Simulation summary

Q: What does HSE06 give for Sr2RuRhSi2 [P-4m2] (remark: doubtful: it includes the strain energy of another functional's geometry)?
A: The formation enthalpy is -0.80 eV atom⁻¹.

Q: What does PET-MAD-S 1.6 (machine-learned potential) give for WCu [#194]?
A: The formation enthalpy is 1.20 eV atom⁻¹.

Q: What does BEEF-vdW give for YRhZn [#63]?
A: The formation enthalpy is -0.71 eV atom⁻¹.

Q: What does MACE-MPA-0 (machine-learned potential) give for Zr6ScGa2N3 [C2/m]?
A: The formation enthalpy is -1.06 eV atom⁻¹.

Task: estimate the r²SCAN+rVV10 result for GaAlNP [#156] (remark: doubtful: it includes the strain energy of another functional's geometry).
Answer: formation enthalpy -0.66 eV atom⁻¹

Task: estimate the r2SCAN result for KMg2InSe2S2 [#42].
Answer: formation enthalpy -1.26 eV atom⁻¹

Task: estimate the PBEsol result for CaBeSi2As4 [#82].
Answer: formation enthalpy -0.18 eV atom⁻¹

Q: What does PBEsol give for Cs3TlF4 [R3m]?
A: The formation enthalpy is -2.42 eV atom⁻¹.

Q: What does PBEsol give for CaCu2Zn2 [#139]?
A: The formation enthalpy is -0.13 eV atom⁻¹.

Task: estimate the LDA result for RbLiZrF6 [#149] (remark: doubtful: it includes the strain energy of another functional's geometry).
Answer: formation enthalpy -3.58 eV atom⁻¹

Q: What does r2SCAN give for HfZrS2Te2 [#156] (remark: doubtful: it includes the strain energy of another functional's geometry)?
A: The formation enthalpy is -1.40 eV atom⁻¹.

Task: estimate the revTPSS result for Sn2PbSSeTe [#107].
Answer: formation enthalpy -0.43 eV atom⁻¹

Q: What does OFR2 give for La5YAu4Cd2 [#107] (remark: doubtful: it includes the strain energy of another functional's geometry)?
A: The formation enthalpy is -0.64 eV atom⁻¹.

Task: estimate the PBEsol result for Fe3CoB2 [#42].
Answer: formation enthalpy -0.37 eV atom⁻¹

Task: estimate the r2SCAN result for NaAgSe [#194].
Answer: formation enthalpy -0.71 eV atom⁻¹

Task: estimate the HSE06 result for CsKS2 [#44].
Answer: formation enthalpy -0.99 eV atom⁻¹

Task: estimate the WC result for FeSbS [#31] (remark: doubtful: it includes the strain energy of another functional's geometry).
Answer: formation enthalpy -0.36 eV atom⁻¹

Task: estimate the SOGGA11 result for Ag2Al2SSe3 [#5].
Answer: formation enthalpy -0.63 eV atom⁻¹

Task: estimate the RPA@r²SCAN result for Sc2Co5NiB4 [#65].
Answer: formation enthalpy -0.44 eV atom⁻¹

Q: What does PET-OMat-S+D3(BJ) (machine-learned potential) give for Zn2Cd2Se2TeS [#1]?
A: The formation enthalpy is -0.57 eV atom⁻¹.

Task: estimate the r²SCAN+D3(BJ) result for Sc5InN6 [P2/m] (remark: doubtful: it includes the strain energy of another functional's geometry).
Answer: formation enthalpy -1.88 eV atom⁻¹

Task: estimate the PBEsol result for BaCu2Si [#194].
Answer: formation enthalpy -0.29 eV atom⁻¹

Task: estimate the r2SCAN result for Cd3Mg3S4Te2 [#156].
Answer: formation enthalpy -1.03 eV atom⁻¹

Task: estimate the PBEsol result for LuScIn2N4 [#65].
Answer: formation enthalpy -0.86 eV atom⁻¹